Computed values

Calculations on PdZn₅(110) surface [Amm2, #38] (3.5-Å-thick slab) with PBEsol yield an avg. NN distance r_NN of 2.512 Å, a distance between the top and bottom atomic planes of the slab of 3.631 Å and a minimum interatomic distance of 2.487 Å.
With r2SCAN, we obtain for Hf₃NbCN₂(100) surface [I4mm, #107] (4.5-Å-thick slab) an avg. NN distance r_NN of 2.193 Å, a distance between the top and bottom atomic planes of the slab of 2.665 Å and a minimum interatomic distance of 2.151 Å.
Calculations on a (010) slab of NbPd₂ (≈10 Å thick, Pd → Ag substitution at the outermost Pd sites) with PBEsol yield an avg. NN distance r_NN of 2.740 Å, a height difference Δz between the highest and lowest atoms of 8.147 Å and a distance from a substituted site to the nearest host atom in the film of 2.788 Å.
Calculations on Ba₆CaMg(100) surface [I4/mmm, #139] (6.4-Å-thick slab) with PBEsol yield an avg. NN distance r_NN of 3.779 Å, a distance between the top and bottom atomic planes of the slab of 3.621 Å and a minimum interatomic distance of 3.500 Å.
Calculations on Sc₂S₂Te(010) surface [Immm, #71] (5.1-Å-thick slab) with HSE06 yield an avg. NN distance r_NN of 2.536 Å, a distance between the top and bottom atomic planes of the slab of 3.294 Å and a minimum interatomic distance of 2.432 Å.
Calculations on Ni₂CuIn₂(10-10) surface [P-3m1, #164] (7.1-Å-thick slab) with r2SCAN yield an avg. NN distance r_NN of 2.486 Å, a distance between the top and bottom atomic planes of the slab of 6.138 Å and a minimum interatomic distance of 2.413 Å.
Calculations on MgZr₃Pt₂PdAl₂(010) surface [Amm2, #38] (18.6-Å-thick slab) with r2SCAN yield an avg. NN distance r_NN of 2.674 Å, a distance between the top and bottom atomic planes of the slab of 17.08 Å and a minimum interatomic distance of 2.539 Å.
With r2SCAN, we obtain for CoNi₄(10-11) surface [R-3m, #166] (6.3-Å-thick slab) an avg. NN distance r_NN of 2.386 Å, a distance between the top and bottom atomic planes of the slab of 5.677 Å and a minimum interatomic distance of 2.375 Å.
With r2SCAN, we obtain for BaRhPd₂Ga₄(11-20) surface [R-3m, #166] (10.6-Å-thick slab) an avg. NN distance r_NN of 2.642 Å, a distance between the top and bottom atomic planes of the slab of 9.162 Å and a minimum interatomic distance of 2.473 Å.
Calculations on Ba₂ThCu₂S₅(010) surface [C2/m, #12] (4.1-Å-thick slab) with HSE06 yield an avg. NN distance r_NN of 2.431 Å, a distance between the top and bottom atomic planes of the slab of 3.518 Å and a minimum interatomic distance of 2.219 Å.
Calculations on RhAl₈(100) surface [I4/mmm, #139] (8.4-Å-thick slab) with r2SCAN yield an avg. NN distance r_NN of 2.674 Å, a distance between the top and bottom atomic planes of the slab of 6.841 Å and a minimum interatomic distance of 2.627 Å.
Calculations on the (110) surface of wolframite-type ScNbO4 [P2/c] (3.7 Å film) with HSE06 yield an avg. NN distance r_NN of 1.911 Å, a distance between the top and bottom atomic planes of the slab of 2.313 Å and a minimum interatomic distance of 1.855 Å.
With r2SCAN, we obtain for the (11-20) surface of Y3C2 [R-3m] (3.6 Å film) an avg. NN distance r_NN of 2.232 Å, a distance between the top and bottom atomic planes of the slab of 1.795 Å and a minimum interatomic distance of 2.192 Å.
With PBEsol, we obtain for NdTlS₂(11-20) surface [R-3m, #166] (4.1-Å-thick slab) an avg. NN distance r_NN of 2.711 Å, a distance between the top and bottom atomic planes of the slab of 2.071 Å and a minimum interatomic distance of 2.638 Å.
Calculations on a (001) slab of CaIn₂Ir₄Sn₄ (about 14 Å thick, orientation given in the ordered crystal's axes, with gallium in place of the outermost tin) with PBEsol yield an avg. NN distance r_NN of 2.607 Å, a height difference Δz between the highest and lowest atoms of 13.04 Å and a distance from a substituted site to the nearest host atom in the film of 2.486 Å.
Calculations on TaNb₆(100) surface [I4/mmm, #139] (8.2-Å-thick slab) with r2SCAN yield an avg. NN distance r_NN of 2.754 Å, a distance between the top and bottom atomic planes of the slab of 6.232 Å and a minimum interatomic distance of 2.718 Å.